AlAsO3 [#148] by hybrid DFT (HSE06) => theoretical band gap 5.2 eV
KNbO(P2O7) [#14] by an optimally tuned hybrid with spin-orbit coupling => theoretical band gap 7.3 eV